bare β-Ga2O3(010), ordered monolayer of the phosphonic acid C8H19O3P (R-PO(OH)2 → RPO3H* + H*, R = octyl, H* on a surface anion), 2.91 molecules per nm², 2 per cell by r²SCAN+rVV10 on rev-vdW-DF2 geometries (remark: this kind of calculation missed its lab check; such changes were mostly too negative; protons moved, so the layer isn't quite the equation's product; includes a rearrangement of the surface) => change in work function on coating (the step in the vacuum level, with no band bending) -1.04 eV
Ga in place of one Ni atom 5.2 Å below the ferromagnetic Ni(100) surface by RPBE on rescaled rev-vdW-DF2 geometries (remark: the same calculation in rev-vdW-DF2 missed its lab check on pure metals) => substitution energy (Ga taken from gaseous GaH3 minus 3/2 H2, Ni returned to ferromagnetic solid Ni) -2.10 eV
non-crystalline In–Ga–Zn oxide with [In]:[Ga]:[Zn] = 1:4:1, O atom (bonded to 2 Ga and 1 Zn; 3.05 Å from the defect) at interstitial H (charge +1; as a hydroxyl; nearest metals Zn at 2.5 Å, Ga at 2.5 Å, Ga at 2.6 Å, Zn at 2.6 Å and Ga at 2.7 Å) by LAK on r²SCAN geometries (remark: such values missed their lab check; a learned potential made the glass) => quadrupole coupling C_Q of ¹⁷O 5.37 MHz
CH3C(CH3)NCH* dissociation to CH3C(CH2)NCH* and H* on NiSi(010) with mixed Ni/Si termination (indexed with b < a < c) by optB88-vdW//rev-vdW-DF2 (remark: the same calculation in rev-vdW-DF2 missed its lab check) => activation barrier from the adsorbed reactant 0.86 eV
Rh(CH2CHCH2)(CO)2 adsorbed on Al/Rh-terminated RhAl(110) precovered with 4.0 C2H5 per nm², 1.01 nm² cell by RPBE//rev-vdW-DF2 (remark: the same calculation in rev-vdW-DF2 missed its lab check on clean surfaces; the layer rearranges into a higher form than its reference, and a lower one may exist) => adsorption energy (negative if bound) 0.19 eV, change in adsorption energy from the clean surface (positive if weaker) 1.66 eV
SOCl2 adsorbate on a bare m-HfO2(-111) slab, non-dissociative adsorption, θ = 0.76 nm⁻² by rev-vdW-DF2//r²SCAN+rVV10 (remark: not checked against measurements; partly dissociated, with a bond stretched by over 18%; at best metastable, as a reacted form is lower in r2SCAN+rVV10) => adsorption energy (negative if bound) -1.67 eV
Na_i in amorphous Ti47N33O20, initially placed in the largest voids and relaxed, averaged over sites by PBEsol on r²SCAN geometries (remark: the same calculation in r2SCAN missed its lab check; a learned potential made the glass; other atoms move most in some hops; single hops understate the barrier to diffusion) => barrier of the easiest single hop 1.19 eV, solution energy at the easiest hop's saddle (against bulk Na) 1.63 eV
argutite (GeO2), vacancy-nitrogen pair (v_O–N_O), charge 0, spin 1/2, about C2v symmetry, nucleus: Ge with 5 O at 1.83 to 1.87 Å, with the most spin by HSE06 (remark: this charge is never the stable one; the isotropic part lacks core polarization) => isotropic ⁷³Ge hyperfine coupling a -148 MHz, axial ⁷³Ge hyperfine coupling b (A∥ = a + 2b) -5.18 MHz